We ran OFR2 on intermetallic Sr₂Ag₆In in P-3m1 and found that its DOS within ~0.4 eV of E_F is 0.410 states/eV per atom. We ran r²SCAN on germanium at the platinum position (Ge_Pt) (next to 11 Pt and 1 Ti) in intermetallic TiPt₈ in I4/mmm (6.25% Ge substitution) and found that its DOS within ~0.4 eV of E_F is 0.663 states/eV per atom. When a neutral oxygen interstitial (Oᵢ) in Zr₃CoPtNiAl₃ in P3 (calculated in a cell of 27 atoms) is calculated with LDA, the DOS within ~0.4 eV of E_F is 0.527 states/eV per atom. When intermetallic Y₂In₃ in Fdd2 is calculated with HSE06, the DOS within ~0.4 eV of E_F is 0.575 states/eV per atom. When a neutral manganese vacancy (V_Mn) in Ba₂IrMnO₆ (barium iridium manganese oxide) in Fm-3m (calculated in a cell of 40 atoms) is calculated with r²SCAN-L (remark: doubtful: the cells may be in different spin or electronic states, so their differences needn't come from the stated change), the DOS within ~0.4 eV of E_F is 0.459 states/eV per atom, the spin polarisation near the Fermi level is 46.77 % and the total spin moment per cell is 19.64 Bohr magnetons. We ran HSE06 on Cu substituting for Pt (4-fold site) in Ca2TiPt3Si4 in C222 (1 in 9) and found that its DOS within ~0.4 eV of E_F is 0.344 states/eV per atom. We ran PBEsol on Ti₂NiSi₂ (titanium nickel silicide) in P4/mbm and found that its DOS within ~0.4 eV of E_F is 0.582 states/eV per atom, its VRH shear modulus G is 109.2 GPa, its Young's modulus (Voigt–Reuss–Hill average) is 270.4 GPa, its second-order elastic constant C11 is 298.4 GPa, its second-order elastic constant C12 is 104.4 GPa and its second-order elastic constant C13 is 123.4 GPa. When sodium at the barium position (Na_Ba) in cubic perovskite BaMoO₃ in Pm-3m (25% Na substitution) is calculated with rev-vdW-DF2, the DOS within ~0.4 eV of E_F is 0.346 states/eV per atom. When vanadium at the tungsten position in BaW₂O₆ (barium tungsten oxide) in C2/m (1 in every 8 substituted) is calculated with PBEsol, the DOS within ~0.4 eV of E_F is 0.262 states/eV per atom, the spin polarisation near the Fermi level is 18.05 %, the total spin moment per cell is 0.916 Bohr magnetons and the highest spin moment of any atom is 0.618 Bohr magnetons. We ran r²SCAN on intermetallic Hf₃Fe₈Sn in Cm and found that its DOS within ~0.4 eV of E_F is 0.540 states/eV per atom, its spin polarisation near the Fermi level is -9.48 % and its highest spin moment of any atom is 2.318 Bohr magnetons. We ran HISS on SrLaCu₂As₂ (strontium lanthanum copper arsenide) in P-3m1 and found that its DOS within ~0.4 eV of E_F is 0.271 states/eV per atom. When intermetallic IrAg₂Zn₆ in C2/m is calculated with PBEsol, the DOS within ~0.4 eV of E_F is 0.260 states/eV per atom. When a neutral tungsten vacancy (V_W) (site 3 of 8) in ordered W₀.₆₈₇₅Mo₀.₃₁₂₅ in Pm (calculated in a cell of 32 atoms) is calculated with r²SCAN+D3(BJ)-ATM, the DOS within ~0.4 eV of E_F is 0.472 states/eV per atom. When a neutral platinum antisite on the calcium site (Pt_Ca) in intermetallic CaYPt₂ in P4/mmm (calculated in a cell of 32 atoms) is calculated with r²SCAN, the DOS within ~0.4 eV of E_F is 0.364 states/eV per atom. We ran HSE03 on a neutral Nb-on-Ta antisite in Ti2TaNbC4 in Pmmm (32-atom cell) and found that its DOS within ~0.4 eV of E_F is 0.225 states/eV per atom. When intermetallic Ti₂RhCuAl₈ in P4/mmm is calculated with r²SCAN, the DOS within ~0.4 eV of E_F is 0.495 states/eV per atom. We ran PBEsol on Te substituting for Se (6-fold site) in Ba3MgY3Se8 in R-3m (1 in 16) and found that its DOS within ~0.4 eV of E_F is 0.209 states/eV per atom. When a neutral sulfur vacancy (V_S) (site 1 of 7) in Nb₃MoS₇Se in R3m (calculated in a cell of 36 atoms) is calculated with r²SCAN+rVV10, the DOS within ~0.4 eV of E_F is 0.609 states/eV per atom. We ran r²SCAN on Ba₂CuO₃ (barium copper oxide) in Immm and found that its DOS within ~0.4 eV of E_F is 0.125 states/eV per atom. We ran r²SCAN on a neutral platinum vacancy (Vac_Pt) (site 2 of 5) in intermetallic TaVPt₁₄ in P4/mmm (calculated in a cell of 32 atoms) and found that its DOS within ~0.4 eV of E_F is 0.911 states/eV per atom. We ran SCAN+rVV10 on intermetallic CaAu₂In in Fm-3m and found that its DOS within ~0.4 eV of E_F is 0.343 states/eV per atom. We ran PBEsol on Mg₂Ir₅GaB₂ (magnesium iridium gallium boride) in P4/mbm and found that its DOS within ~0.4 eV of E_F is 0.304 states/eV per atom. When intermetallic Ti₃Cu₄In in P4/mmm is calculated with PBEsol, the DOS within ~0.4 eV of E_F is 0.875 states/eV per atom, the spin polarisation near the Fermi level is 5.98 % and the highest spin moment of any atom is 0.686 Bohr magnetons. We ran HISS on cadmium at the aluminum position (Cd_Al) in intermetallic MoCuAl₄ in I4/mmm (1 in every 16 substituted) and found that its DOS within ~0.4 eV of E_F is 0.124 states/eV per atom.